Calculated properties

| formula | space group | case | method | remark | result |
|---|---|---|---|---|---|
| Sr3Ni4Ge4 | Immm | (017) slab, top layer Ni, then Ni and Ge | DFT (r2SCAN) | - | outer atoms move out from slab middle (Ni) -0.66 Å |
| ordered Hg0.5Zn0.5Se | I-42d | H in an interstitial position | DD-RSH-CAM | - | transition level above valence band (+1/0) 1.36 eV; transition level below conduction band (+1/0) 0.00 eV |
| Cu2O | Pn-3m | O vacancy | hybrid DFT (HSE06) | shallow levels aren't counted | only stable charge 0 e |
| Ba4Cr2US9 | P321 | (10-11) slab, top layer BaS, then BaS and Cr and, on the other side, top layer BaS, then Cr | r²SCAN+rVV10 | - | mean surface energy 0.93 J/m²; mean tensile surface stress averaged over directions 0.2 N/m |
| Zr3GeO8 | I-42m | interstitial O | hybrid DFT (HSE06) | - | transition level above valence band (0/-2) 2.48 eV; transition level below conduction band (0/-2) 3.24 eV |
| Tl4S3 | P21/c | (100) surface, ending in S over 2 Tl | r²SCAN+rVV10 | - | tensile surface stress averaged over directions 0.5 N/m |
| monoclinic ZrO2 | P21/c | Ta atom occupying a Zr lattice site paired with a Si atom occupying a Zr lattice site | PBE0 | some electrons of Si_Zr–Ta_Zr(-2) may be the host's own | transition level above valence band (-1/-2) 5.35 eV |
| spinel Sn3N4 | Fd-3m | C atom occupying a N lattice site | r²SCAN with HSE06 band edges | - | transition level above valence band (0/-1) 1.26 eV; transition level below conduction band (0/-1) 0.38 eV |